{"formula": "WMoS4", "sg": "P-6m2", "case": "S on Mo's site", "xc": "r²SCAN+rVV10 with HSE06 band edges", "remark": "further charges may be stable", "acceptor ionization energy (0/-1) [eV]": 0.74, "(0/-1) charge transition level below the CBM [eV]": 0.63}
{"formula": "MgCa2Li4Si2N6", "sg": "C2/m", "case": "europium at the calcium position", "xc": "r²SCAN with HSE06 band edges", "(+1/0) charge transition level above the VBM [eV]": 2.05, "donor ionization energy (+1/0) [eV]": 2.54, "acceptor ionization energy (0/-1) [eV]": 4.43, "(0/-1) charge transition level below the CBM [eV]": 0.16}
{"formula": "beta-AlAgO2", "case": "fluorine at the oxygen position, 4a (0.12, 0.17, 0.44)", "xc": "r²SCAN with HSE06 band edges", "(+1/0) charge transition level above the VBM [eV]": 2.32, "donor ionization energy (+1/0) [eV]": 0.07}
{"formula": "Mg2SrS3", "sg": "P-3m1", "case": "sulfur self-interstitial", "xc": "r²SCAN with HSE06 band edges", "(+2/+1) charge transition level above the VBM [eV]": 0.06, "(+2/+1) charge transition level below the CBM [eV]": 3.47, "(+1/0) charge transition level above the VBM [eV]": 0.55, "donor ionization energy (+1/0) [eV]": 2.99}